We ran DFT-r2SCAN on Yb3B5O12 [Pmna] and found that its other spins edge below the valence band top is 0.27 eV and its other spins edge above the conduction band bottom is 5.14 eV.

We ran DFT-r2SCAN on Rb2GeW3O12 [C2] and found that its nearest neighbours (W–O) is 1.80 Å, its nearest neighbours (Ge–O) is 1.87 Å and its nearest neighbours (Rb–O) is 2.91 Å.

We ran DFT-r2SCAN on Cu2Au7 [P-62m] and found that its nearest neighbours (Cu–Au) is 2.65 Å and its nearest neighbours (Au–Au) is 2.82 Å.

We ran DFT-r2SCAN on La2Ni3RhGe4 [P-4m2] and found that its energy of formation is -0.76 eV per atom.

When KSrCrBr6 [P-31c] is calculated with r²SCAN+U+rVV10 shifted to the HSE06 gap, the refractive index at 589 nm (across c) is 1.89 and the refractive index at 589 nm (along c) is 1.87.

When C15H16O2 [P21] is calculated with r²SCAN + spin-orbit coupling, the r2SCAN gap with the coupling is 3.55 eV.

We ran DFT-r2SCAN on BaGa2O4 (barium gallate) [C2] and found that its distance to the next valence band is 0.01 eV.

When SrPt2In3 [Cmcm] is calculated with DFT-r2SCAN, the volume is 22.6 Å³ per atom.

We ran DFT-r2SCAN on ScHfPd6 [P4/mmm] and found that its elastic constant (C11) is 258 GPa, its elastic constant (C12) is 139 GPa, its elastic constant (C13) is 134 GPa, its elastic constant (C33) is 256 GPa, its elastic constant (C44) is 102 GPa and its elastic constant (C66) is 104 GPa.

When EuIrSn2 [Cmcm] is calculated with DFT-r2SCAN, the mean Bader charge (Eu) is 1.31 e, the mean Bader charge (Ir) is -1.50 e and the mean Bader charge (Sn) is 0.09 e.

We ran r²SCAN+U on Ba4CaMn2O9 [P321] and found that its nearest neighbours (Mn–O) is 1.88 Å, its nearest neighbours (Ca–O) is 2.32 Å and its nearest neighbours (Ba–O) is 2.65 Å.

When Fr3PaF8 [I4/mmm] is calculated with DFT-r2SCAN, the calculated band gap is 5.06 eV.

When Zn3(PO4)2 [P21/c] is calculated with DFT-r2SCAN, the energy above hull is 8 meV/atom, the cohesive energy is 4.73 eV/atom and the density is 4.42 g/cm³. In experiments on Zn3(PO4)2 (monoclinic, C2/c), the density is 3.83 g/cm³.

We ran DFT-r2SCAN on 119Sn Mössbauer spectroscopy of AgSn4 [P4/nbm] and found that its isomer shift against CaSnO3 or SnO2 (Sn) is 2.72 mm/s, its quadrupole splitting (Sn) is -0.51 mm/s, its field gradient Vzz (Sn) is 6.13 ×10²¹ V/m² and its field gradient's asymmetry (Sn) is 0.08.

We ran r²SCAN + spin-orbit coupling on Na3LaAc2Te6 [C2/m] and found that its valence spin splitting is 0.00 meV, its valence spin splitting coefficient α is 0.00 eV Å, its conduction spin splitting is 0.00 meV and its conduction spin splitting coefficient α is 0.00 eV Å.

When Sc2IrSn [P4/mmm] is calculated with DFT-r2SCAN, the colour CIELAB (L*) is 77, the colour CIELAB (a*) is 0.00, the colour CIELAB (b*) is -1 and the colour CIELAB (C*) is 1.